First-principles data

When LiTaRuPb (F-43m) is calculated with GGA-PBEsol, the hole effective mass (harmonic mean over directions) is 0.607 m₀, the Voigt–Reuss–Hill shear modulus is 61.97 GPa, the Young's modulus (Voigt–Reuss–Hill average) is 164.9 GPa, the elastic tensor component C11 is 220.8 GPa and the elastic tensor component C12 is 132.6 GPa.
We ran r²SCAN on Ga3PAsSb (Cm) and found that its hole effective mass (harmonic mean over directions) is 0.125 m₀, its Voigt–Reuss–Hill shear modulus is 45.31 GPa, its Young's modulus (Voigt–Reuss–Hill average) is 111.7 GPa, its ν_VRH is 0.232 and its estimated Vickers hardness (empirical correlation) is 6.842 GPa.
When ordered Ga1.5In0.5S3 (R3) is calculated with r²SCAN, the hole effective mass (harmonic mean over directions) is 0.619 m₀.
When Na2Ag2Br3I (P4/mmm) is calculated with r²SCAN+SOC, the hole effective mass (harmonic mean over directions) is 0.485 m₀.
When MgCd4ZnS6 (P3m1) is calculated with TASK, the hole effective mass (harmonic mean over directions) is 0.612 m₀.
When NaBaTeF (P4/nmm) is calculated with r²SCAN+D3(BJ)-ATM (remark: doubtful), the hole effective mass (harmonic mean over directions) is 0.805 m₀.
When PbCd5Te2S4 (P1) is calculated with SOGGA (remark: doubtful), the hole effective mass (harmonic mean over directions) is 0.938 m₀.
When NaLi3Cl2I2 (C2) is calculated with GGA-PBEsol (remark: doubtful), the hole effective mass (harmonic mean over directions) is 5.182 m₀.
When YGa2AlN4 (I-4) is calculated with r²SCAN, the hole effective mass (harmonic mean over directions) is 1.735 m₀.
When BaP2O6 (P-31m) is calculated with r²SCAN (remark: doubtful), the hole effective mass (harmonic mean over directions) is 8.073 m₀.
When Rb2CaCl4 (I4/mmm) is calculated with rSCAN, the hole effective mass (harmonic mean over directions) is 2.662 m₀.
When Sn3AsO4F3 (R3) is calculated with LDA, the hole effective mass (harmonic mean over directions) is 1.508 m₀.
We ran EV93 on PbMgCd2TeSSe2 (P1) (remark: doubtful) and found that its hole effective mass (harmonic mean over directions) is 0.830 m₀.
When Cd4ZnS4Se (R3m) is calculated with r²SCAN+D3(BJ), the hole effective mass (harmonic mean over directions) is 0.353 m₀.
When AgScSnO4 (I-4) is calculated with WC (remark: doubtful), the hole effective mass (harmonic mean over directions) is 4.164 m₀.
We ran TM on Ag2CdI4 (P-42m) and found that its hole effective mass (harmonic mean over directions) is 0.610 m₀.
We ran r²SCAN+rVV10 on Pb2Sn2S3Te (Amm2) and found that its hole effective mass (harmonic mean over directions) is 0.115 m₀.
When ZnIn2Se4 (P-42m) is calculated with r²SCAN+D4, the hole effective mass (harmonic mean over directions) is 0.340 m₀.
We ran TM on GaIBr (C2/m) and found that its hole effective mass (harmonic mean over directions) is 0.778 m₀.
When Zr3Pt4As4 (I-42m) is calculated with GGA-PBEsol, the hole effective mass (harmonic mean over directions) is 0.250 m₀, the Voigt–Reuss–Hill shear modulus is 42.53 GPa, the Young's modulus (Voigt–Reuss–Hill average) is 114.8 GPa, the elastic tensor component C11 is 167.3 GPa and the elastic tensor component C12 is 109.6 GPa.
We ran r²SCAN on Cs2K2H3Br (Pmmm) (remark: doubtful) and found that its hole effective mass (harmonic mean over directions) is 2.097 m₀.
We ran MS2 on KNaHgTe2 (I-4m2) and found that its hole effective mass (harmonic mean over directions) is 0.163 m₀.
We ran GGA-PBEsol on Li2PbBr4 (C2/m) and found that its hole effective mass (harmonic mean over directions) is 0.865 m₀, its Voigt–Reuss–Hill shear modulus is 4.20 GPa, its Young's modulus (Voigt–Reuss–Hill average) is 10.82 GPa, its ν_VRH is 0.288 and its polycrystalline longitudinal sound velocity is 1.792 km/s.
We ran GGA-PBEsol on RbBaAs (P63/mmc) and found that its hole effective mass (harmonic mean over directions) is 0.176 m₀, its Voigt–Reuss–Hill shear modulus is 18.20 GPa, its Young's modulus (Voigt–Reuss–Hill average) is 44.79 GPa, its elastic tensor component C11 is 53.23 GPa and its elastic tensor component C12 is 24.35 GPa.